Simulation summary

Q: What does r²SCAN give for the (101̄2) face of hexagonal GaZr₄N₃ [P6₃/mmc, hexagonal]?
A: The electron work function is 3.04 eV.

Q: What does r²SCAN give for the (103) face of orthorhombic La₃InTe₂ [Immm, orthorhombic]?
A: The electron work function is 3.22 eV.